{"formula": "4H-silicon carbide", "case": "Cl_C-P_Si associate, 4H polytype, charge +2, on the C site with 4 Si at 1.89 Å and the Si site with 4 C at 1.89 to 1.90 Å", "xc": "r2SCAN", "remark": "such values missed their lab check", "mean initial-state C 1s binding energy shift of 2 atoms at 2.1 Å from the defect centre, relative to the pristine crystal [eV]": 1.23, "initial-state ΔBE(C 1s) vs. defect-free crystal (single atom at r = 2.2 Å from defect center) [eV]": 1.49, "initial-state Si 2p core-level binding-energy shift relative to the perfect crystal (single atom 3.0 Å from the defect center, lower value of the 2 inequivalent sites at that distance) [eV]": 1.03, "Si 2p BE(defective) − BE(pristine), initial state only, 3-atom mean for the higher-valued of 2 kinds of site at 3.0 Å from the defect centre [eV]": 1.62, "initial-state C 1s core-level binding-energy shift relative to the perfect crystal (single atom 3.4 Å from the defect center, lower value of the 2 inequivalent sites at that distance) [eV]": 0.97, "initial-state C 1s core-level binding energy shift relative to the pristine crystal for an atom 3.4 Å from the defect center (higher value of 2 inequivalent site types at that distance) [eV]": 1.05}